ωB97X-D3(BJ) gives the reactant complex of the gas-phase protolysis WH2Cp2 + HBr → WH2CpBr + CpH (in the singlet electronic state) a r_W–C (bond cleaved in the reaction) of 2.23 Å, a W-C Mayer bond order (bond broken by the reaction) of 2.49, a r_H–Br (bond cleaved in the reaction) of 1.47 Å, a H-Br Mayer bond order (bond broken by the reaction) of 0.83, a W–Br separation for the bond created by the reaction of 4.04 Å and a W-Br MBO (bond formed on reaction) of 0.06.